Computed values

Within the RPA on a reaction (on r2SCAN's orbitals), La2Ru (Pnma) is found to have a RPA energy of decomposition with release of solid lanthanum of 0.16 eV per La atom.

Within the RPA on a reaction (on r2SCAN's orbitals), LaRuSi (P4/nmm) is found to have a RPA energy of decomposition with release of solid lanthanum of 0.31 eV per La atom.